We ran HSE on the (100) face of BaPdTe (space group I4₁md, No. 109) (slab thickness = 9.2 Å) (remark: doubtful: it includes the strain energy of another functional's geometry) and found that its surface energy is 0.74 J/m².

We ran GGA-PBEsol on the (112̄0) face of AlC₂MgV₄ (space group P6̄m2, No. 187) (slab thickness = 5.8 Å) and found that its surface energy is 2.89 J/m².

When the (100) face of RbCaF₃ (rubidium calcium fluoride) (space group P4/mbm, No. 127) (slab thickness = 12.5 Å) is calculated with GGA-PBEsol, the surface energy is 0.50 J/m².

We ran r²SCAN on the (101) face of Ag₂Cu₇ (space group I4/mmm, No. 139) (slab thickness = 10.9 Å) and found that its surface energy is 1.51 J/m².

When the (110) face of CoInTi₂ (space group C2/m, No. 12) (slab thickness = 9.0 Å) is calculated with WC (remark: doubtful: it includes the strain energy of another functional's geometry), the surface energy is 1.92 J/m².

We ran LDA on the (100) face of S₂Sb₅Se₅ (space group C2/m, No. 12) (slab thickness = 6.6 Å) (remark: doubtful: it includes the strain energy of another functional's geometry) and found that its surface energy is 0.46 J/m².

We ran r²SCAN on the (010) face of CoNi₃Pd (space group Cm, No. 8) (slab thickness = 7.6 Å) and found that its surface energy is 2.13 J/m².

When the (010) surface of SrAgBiSe3 (space group P21/m) (4.2 Å film) is calculated with rev-vdW-DF2 (remark: doubtful: it includes the strain energy of another functional's geometry), the surface energy is 0.52 J/m².

When the (110) face of Al₃Y₃Zn₂ (space group Cmcm, No. 63) (slab thickness = 8.1 Å) is calculated with r2SCAN+D3(BJ)-ATM, the surface energy is 1.59 J/m².

We ran PET-MAD-S 1.6 (machine-learned potential) on the (110) surface of Nb3Cu2 (space group I4/mmm) (9.2 Å film) and found that its surface energy is 2.01 J/m².

When the (112̄0) face of NiRhSb₂Ti₂ (space group R3m, No. 160) (slab thickness = 4.2 Å) is calculated with PET-OMat-S (machine-learned potential), the surface energy is 1.30 J/m².

We ran GGA-PBEsol on the (010) surface of Ca2CoTeO6 (space group P21/c) (11.2 Å film) and found that its surface energy is 0.92 J/m².